Calculations on ordered Hf0.5Zr0.5CoSb [P-4m2] (gap: HSE06, wavelength: 365, period: 100, width: 30, height: 150) with an index that was given by hand (remark: with an index that was given by hand) yield a wire-grid polarizer extinction ratio at 365 nm of 61.6 dB, a transmittance of the wire-grid polariser at a wavelength of 365 nm of 58 %, a real part of the film's complex refractive index at 365 nm of 3.97 and a film k at 365 nm of 2.40.